DFT results

r2SCAN+rVV10 run on FeGeO₃Br (R3̄) finished: largest atomic magnetic moment = 3.92 Bohr magnetons, magnetisation μ_0M = 0.00 T, FM stabilisation energy against the most favourable competing order = -17 meV per magnetic atom
r2SCAN run on KIrP₂ (I4̄2d) finished: calculated band gap = 0.0 eV
HSE06 run on tin niobate (C2/c) finished: calculated smallest valence-to-conduction band separation at the same k-point = 2.57 eV
HSE06+D3 run on InBr3 (P63/mmc) finished: net magnetization = 0.0 μ_B/atom
r2SCAN+U+rVV10 run on CuNiBr₄ (Pc) finished: net magnetization = 0.0 μ_B/atom
r2SCAN+rVV10 run on EuGaF₅ (P2₁) finished: heat of formation = -3.5 eV/atom
PBE run on TmAu (Cmcm) finished: rigidity modulus = 18 GPa, Young modulus = 50 GPa
r2SCAN+rVV10 run on BiSeBr (Pnma) finished: incompressibility = 22 GPa
r2SCAN run on LiMgPtAs (F-43m) finished: net magnetization = 0.0 μ_B/atom
r2SCAN+D4 run on As₃SeS₅I (P1̄) finished: atomic volume = 30 A^3/atom
r2SCAN+rVV10 run on Tl₃BiI₆ (C2/m) finished: net magnetization = 0.0 μ_B/atom
r2SCAN run on Ba₂CdTl₃ (P3m1) finished: density = 8.03 g/cm3, E_compound − E_competing phases = 12 meV atom⁻¹, crystal binding energy relative to isolated atoms = 2.37 eV/atom, DOS at E_F = 0.75 per eV per atom
r2SCAN+U run on MgVO2 (R-3m) finished: heat of formation = -2.6 eV/atom
r2SCAN+U run on chromium vanadate (I4₁md) finished: density = 4.72 g/cm3, E_compound − E_competing phases = 51 meV atom⁻¹
r2SCAN run on MnO2 (Fddd) finished: heat of formation = -1.9 eV/atom [lab value: MnO2 (phase not stated): formation enthalpy = -520 kJ/mol (298 K)]
optB86b-vdW run on orthorhombic lead bromide finished: net magnetization = 0.0 μ_B/atom
r2SCAN run on CaBe₂Sb₂ (P3̄m1) finished: net magnetization = 0.0 μ_B/atom
PBE run on LaGaSi (I41md) finished: density = 5.81 g/cm3, E_compound − E_competing phases = -39 meV atom⁻¹, crystal binding energy relative to isolated atoms = 4.53 eV/atom, DOS at E_F = 0.30 per eV per atom
r2SCAN run on LiMg₂MnH₆ (P3̄m1) finished: atomic volume = 9 A^3/atom
r2SCAN run on V3N2 (R-3c) finished: heat of formation = -1.2 eV/atom
HSE06 run on Cs2PdI2Cl4 (I4/mmm) finished: calculated band gap = 1.5 eV
r2SCANh run on BeIn2S4 (Fd-3m) finished: calculated band gap = 2.3 eV
r2SCAN+D4 run on AgXeF₉ (I4/m) finished: heat of formation = -0.9 eV/atom
vdW-DF-cx run on La₂TeI₂ (P3̄m1) finished: density = 5.79 g/cm3, DOS at E_F = 0.58 per eV per atom